formula & space group & method & result \\
\hline
CsTbMgTe3 & Cmcm & r2SCAN+rVV10 & density 5.19 g/cm³; energy above competing phases -10 meV/atom \\
BiInO4 & P2/c & r2SCAN+rVV10 & density 8.30 g/cm³; energy above competing phases 20 meV/atom; cohesive energy 4.13 eV/atom \\